DFT results

2H-AgGaO2 [P63/mmc, no. 194], free carriers (electrons) by r²SCAN+SOC (remark: The undoped crystal's own electrons and holes change the coefficient by 10 μV/K or more up to 10¹⁸ per cm³ at 900 K, and the second set's often at heavier doping and lower temperature too. Those values hang on the gap, and on giving electrons and holes the same relaxation time. r2SCAN usually makes a gap too narrow. HSE06 gives these bands a gap of 2.05 eV) => Seebeck coefficient at 300 K (doping 1e+18 per cm³) -367 μV/K, Seebeck coefficient at 300 K (doping 1e+19 per cm³) -180 μV/K, Seebeck coefficient at 300 K (doping 1e+20 per cm³) -54 μV/K